{"compound": "trigonal Li3Cu3PAs", "space_group": "P3m1", "method": "PBEsol", "density of states within about 0.2 eV of the Fermi energy [states/eV per atom]": 0.067}
{"compound": "rhombohedral ordered Zr0.5Hf0.5N", "space_group": "R-3m", "method": "LDA", "density of states within about 0.2 eV of the Fermi energy [states/eV per atom]": 0.309, "Fermi velocity averaged over the Fermi surface [10⁵ m/s]": 8.777}
{"compound": "hexagonal CdSc2PbO6", "space_group": "P-6m2", "method": "PBE", "density of states within about 0.2 eV of the Fermi energy [states/eV per atom]": 0.107}
{"compound": "trigonal CrFeCN", "space_group": "P3m1", "system": "-2.4% isotropic strain within the (0001) plane", "method": "PBE", "density of states within about 0.2 eV of the Fermi energy [states/eV per atom]": 0.605, "Fermi velocity averaged over the Fermi surface [10⁵ m/s]": 2.573, "spin polarisation in the vicinity of the Fermi level [%]": -22.68, "largest single-site spin moment (m_max) [μB]": 1.015, "strain-induced change in total energy [meV atom⁻¹]": 8.468, "⟨σ∥⟩ (tension positive) [GPa]": -5.165}
{"compound": "trigonal BTaC2", "space_group": "P3m1", "method": "PBE", "density of states within about 0.2 eV of the Fermi energy [states/eV per atom]": 0.448}
{"compound": "monoclinic ordered Hf0.4Ti0.6N", "space_group": "C2/m", "method": "WC", "density of states within about 0.2 eV of the Fermi energy [states/eV per atom]": 0.398}
{"compound": "AgCu2AuSn2", "space_group": "I4mm", "system": "+1% biaxial strain in the (100) plane", "method": "optB88-vdW", "density of states within about 0.2 eV of the Fermi energy [states/eV per atom]": 0.340}
{"compound": "trigonal CuSnAl2S5", "space_group": "P3m1", "system": "at the lattice parameters of CuGeAl2S5", "method": "LDA", "density of states within about 0.2 eV of the Fermi energy [states/eV per atom]": 0.316}
{"compound": "monoclinic SnPtTe4", "space_group": "P2/m", "method": "PBE+D3(BJ)", "density of states within about 0.2 eV of the Fermi energy [states/eV per atom]": 0.368}
{"compound": "tetragonal PtNi3Al4", "space_group": "P4/mmm", "system": "+1% isotropic strain within the (100) plane", "method": "PBEsol", "density of states within about 0.2 eV of the Fermi energy [states/eV per atom]": 0.406}
{"compound": "hexagonal Ni3CuSn2", "space_group": "P-6m2", "method": "PBE", "density of states within about 0.2 eV of the Fermi energy [states/eV per atom]": 0.476}
{"compound": "trigonal ordered VS0.5Se1.5", "space_group": "P3m1", "method": "PBEsol", "density of states within about 0.2 eV of the Fermi energy [states/eV per atom]": 0.417, "spin polarisation in the vicinity of the Fermi level [%]": -31.85, "largest single-site spin moment (m_max) [μB]": 0.873}
{"compound": "CrB-type calcium monosilicide", "space_group": "Cmcm", "method": "PBE", "density of states within about 0.2 eV of the Fermi energy [states/eV per atom]": 0.451, "Fermi velocity averaged over the Fermi surface [10⁵ m/s]": 3.735}
{"compound": "orthorhombic ordered Hf0.25Ti0.75Si", "space_group": "Pmmm", "system": "(001) biaxial strain, ε∥ = +4.5%, ε⊥ = 0", "method": "vdW-DF2", "density of states within about 0.2 eV of the Fermi energy [states/eV per atom]": 0.598}
{"compound": "Pb2ZrVS6", "space_group": "P-3m1", "method": "optB86b-vdW", "density of states within about 0.2 eV of the Fermi energy [states/eV per atom]": 0.337, "spin polarisation in the vicinity of the Fermi level [%]": 38.21, "largest single-site spin moment (m_max) [μB]": 0.439}
{"compound": "monoclinic W3Ge2Si4", "space_group": "C2/m", "system": "+4.5% [001]/[010] shear strain", "method": "PBE", "density of states within about 0.2 eV of the Fermi energy [states/eV per atom]": 0.144}
{"compound": "trigonal CrTiMoN3", "space_group": "P3m1", "system": "at the lattice parameters of CrTiZrN3", "method": "PBE", "density of states within about 0.2 eV of the Fermi energy [states/eV per atom]": 0.488, "spin polarisation in the vicinity of the Fermi level [%]": -10.71, "largest single-site spin moment (m_max) [μB]": 2.619}
{"compound": "hexagonal ordered Sn0.25Ge0.75", "space_group": "P6_3mc", "system": "ε_[0001] = -1.5%, uniaxial", "method": "r2SCAN", "density of states within about 0.2 eV of the Fermi energy [states/eV per atom]": 0.034, "strain-induced change in total energy [meV atom⁻¹]": 2.623, "uniaxial stress (tension positive) [GPa]": -1.988}
{"compound": "B2 CoFe", "method": "PBEsol", "density of states within about 0.2 eV of the Fermi energy [states/eV per atom]": 0.764, "spin polarisation in the vicinity of the Fermi level [%]": -58.15, "Hill-averaged shear modulus GH [GPa]": 100.1, "isotropic Young's modulus in the Voigt–Reuss–Hill (VRH) scheme [GPa]": 260.3, "largest single-site spin moment (m_max) [μB]": 2.713, "ν (Hill average)": 0.301, "experiment": "ordered moment 3 μB (CuZn type, for Fe, ordered state)"}
{"compound": "hexagonal SbVSe4", "space_group": "P-6m2", "method": "r2SCAN", "density of states within about 0.2 eV of the Fermi energy [states/eV per atom]": 0.321, "spin polarisation in the vicinity of the Fermi level [%]": 23.69, "largest single-site spin moment (m_max) [μB]": 1.237}
{"compound": "orthorhombic AlB3N2Sb2", "space_group": "Pmm2", "method": "r2SCAN", "density of states within about 0.2 eV of the Fermi energy [states/eV per atom]": 0.093}
{"compound": "orthorhombic iron diantimonide", "space_group": "Pnnm", "method": "PBE", "remark": "doubtful", "density of states within about 0.2 eV of the Fermi energy [states/eV per atom]": 0.529}
{"compound": "hexagonal NbCrPb", "space_group": "P-62m", "method": "PW91", "density of states within about 0.2 eV of the Fermi energy [states/eV per atom]": 0.776, "spin polarisation in the vicinity of the Fermi level [%]": -20.53, "largest single-site spin moment (m_max) [μB]": 3.091}
{"compound": "cubic SbBa3", "space_group": "Fm-3m", "method": "r2SCAN", "density of states within about 0.2 eV of the Fermi energy [states/eV per atom]": 1.480, "Fermi velocity averaged over the Fermi surface [10⁵ m/s]": 3.353}
{"compound": "SbBN2", "space_group": "P3m1", "method": "WC", "density of states within about 0.2 eV of the Fermi energy [states/eV per atom]": 0.232, "Fermi velocity averaged over the Fermi surface [10⁵ m/s]": 4.479}
{"compound": "tetragonal BaFe2As2", "space_group": "I4/mmm", "system": "+2% biaxial strain in the (001) plane", "method": "PBEsol", "density of states within about 0.2 eV of the Fermi energy [states/eV per atom]": 0.533, "strain-induced change in total energy [meV atom⁻¹]": 5.931, "⟨σ∥⟩ (tension positive) [GPa]": 2.632}
{"compound": "orthorhombic PtGe3S2Se2", "space_group": "Imm2", "method": "optB88-vdW", "density of states within about 0.2 eV of the Fermi energy [states/eV per atom]": 0.288}
{"compound": "tetragonal CoPt2Ni", "space_group": "I-4m2", "method": "r2SCAN", "density of states within about 0.2 eV of the Fermi energy [states/eV per atom]": 0.940, "Fermi velocity averaged over the Fermi surface [10⁵ m/s]": 3.063, "spin polarisation in the vicinity of the Fermi level [%]": -63.99, "largest single-site spin moment (m_max) [μB]": 2.068}
{"compound": "monoclinic Ni3Sn4", "space_group": "C2/m", "system": "(001) biaxial strain, ε∥ = +1%, ε⊥ = 0", "method": "PBEsol", "density of states within about 0.2 eV of the Fermi energy [states/eV per atom]": 0.424, "strain-induced change in total energy [meV atom⁻¹]": 2.685, "⟨σ∥⟩ (tension positive) [GPa]": 2.473}
{"compound": "cubic perovskite CaNbO3", "space_group": "Pm-3m", "method": "PBEsol", "remark": "doubtful", "density of states within about 0.2 eV of the Fermi energy [states/eV per atom]": 0.236}
{"compound": "monoclinic ordered PtSi0.25Ge0.75", "space_group": "Pm", "system": "(001) biaxial strain, ε∥ = +3%, ε⊥ = 0", "method": "optB88-vdW", "density of states within about 0.2 eV of the Fermi energy [states/eV per atom]": 0.300, "strain-induced change in total energy [meV atom⁻¹]": 26.42, "⟨σ∥⟩ (tension positive) [GPa]": 7.667}
{"compound": "cubic mercurous chloride", "space_group": "Pm-3m", "method": "LDA", "density of states within about 0.2 eV of the Fermi energy [states/eV per atom]": 0.801, "Fermi velocity averaged over the Fermi surface [10⁵ m/s]": 4.227}